Computed values

(110)-oriented FeRu₂Nb surface (space group P4/mmm), 8.8 Å film | LDA | electronic density of states near the Fermi level (within about 0.2 eV): 1.072 states/eV per atom | degree of spin polarisation around EF: -3.32 % | largest on-site spin moment: 2.793 μ_B
Pd₆Ge₂Sb (space group P6̄2m) | HSE06 | electronic density of states near the Fermi level (within about 0.2 eV): 0.121 states/eV per atom
(110)-oriented Nb₅Ta₂ surface (space group I4/mmm), 11.6 Å film | r2SCAN+D3(BJ)+SOC | electronic density of states near the Fermi level (within about 0.2 eV): 1.349 states/eV per atom
Mg4Rh2Ag3 (space group P-3m1) | mBEEF | electronic density of states near the Fermi level (within about 0.2 eV): 0.303 states/eV per atom
(100)-oriented Ti₅Si surface (space group Cmmm), 5.9 Å film | BEEF-vdW | electronic density of states near the Fermi level (within about 0.2 eV): 1.261 states/eV per atom
WCu4Al3, (110) film, about 8 Å thick, with Pt for the outermost Al | r2SCAN-L | electronic density of states near the Fermi level (within about 0.2 eV): 0.478 states/eV per atom
IrO2, (100) film, about 9 Å thick, with Se for the outermost O | optB86b-vdW | electronic density of states near the Fermi level (within about 0.2 eV): 0.616 states/eV per atom
Fe8Si (space group I4/mmm) | rMS-RPBEl | electronic density of states near the Fermi level (within about 0.2 eV): 0.915 states/eV per atom | degree of spin polarisation around EF: 12.13 % | largest on-site spin moment: 1.552 μ_B
AlAg₄ (space group I4/m) | PBEsol | electronic density of states near the Fermi level (within about 0.2 eV): 0.283 states/eV per atom
MgCo3Al2 (space group P4/mmm), (110) surface, 4.0 Å film | PBEsol+SOC | electronic density of states near the Fermi level (within about 0.2 eV): 1.129 states/eV per atom | largest on-site spin moment: 1.298 μ_B | maximum magnitude of the site-projected orbital moment: 0.106 μ_B
(110)-oriented Au₄PdCa₅ surface (space group P4/mmm), 7.5 Å film | r2SCAN | electronic density of states near the Fermi level (within about 0.2 eV): 0.564 states/eV per atom
Sn₂Rh₂Sr (space group I4/mmm) | LDA | electronic density of states near the Fermi level (within about 0.2 eV): 0.439 states/eV per atom
(110)-oriented ZnLa₂Mg surface (space group P4/mmm), 5.3 Å film | HISS | electronic density of states near the Fermi level (within about 0.2 eV): 0.606 states/eV per atom
RhNb₈ (space group I4/mmm) | r2SCAN+rVV10 | electronic density of states near the Fermi level (within about 0.2 eV): 0.831 states/eV per atom
Sc4Ag2CuAl (space group R-3m), (11-20) surface, 11.8 Å film | r2SCAN | electronic density of states near the Fermi level (within about 0.2 eV): 0.856 states/eV per atom
(110)-oriented Ga₅VTi₄ surface (space group P4/mmm), 7.7 Å film | r2SCAN | electronic density of states near the Fermi level (within about 0.2 eV): 0.896 states/eV per atom
Ta₅S₈ (space group C2/m), isolated sheet, 1 layer | r2SCAN+D3(BJ) | electronic density of states near the Fermi level (within about 0.2 eV): 0.263 states/eV per atom
(100)-oriented AgAu₂Mn surface (space group I4̄m2), 6.0 Å film | HSEsol | electronic density of states near the Fermi level (within about 0.2 eV): 0.324 states/eV per atom | largest on-site spin moment: 4.674 μ_B
GaZn₃Pt₄ (space group I4/mmm) | PBEsol | electronic density of states near the Fermi level (within about 0.2 eV): 0.207 states/eV per atom | Voigt–Reuss–Hill shear modulus: 75.19 GPa | E_Hill: 200.9 GPa | elastic stiffness coefficient c11: 287.0 GPa | elastic stiffness coefficient c12: 173.0 GPa | elastic stiffness coefficient c13: 164.5 GPa
(010)-oriented Rh₃Mn₂Ge surface (space group Cmmm), 12.8 Å film | HSE06 | electronic density of states near the Fermi level (within about 0.2 eV): 0.283 states/eV per atom | degree of spin polarisation around EF: 11.94 % | largest on-site spin moment: 4.394 μ_B
Ba3Al2Sn2, (100) film, about 11 Å thick, with Cd for the outermost Al | r2SCAN | electronic density of states near the Fermi level (within about 0.2 eV): 0.826 states/eV per atom
Ti5In2Sb (space group I4/mmm) | HSE12s | electronic density of states near the Fermi level (within about 0.2 eV): 0.579 states/eV per atom
(110)-oriented Ag₄PdMg₅ surface (space group P4/mmm), 9.2 Å film | PBEsol | electronic density of states near the Fermi level (within about 0.2 eV): 0.449 states/eV per atom
RuY₆Sb₂ (space group P6̄2m) | WC | electronic density of states near the Fermi level (within about 0.2 eV): 1.066 states/eV per atom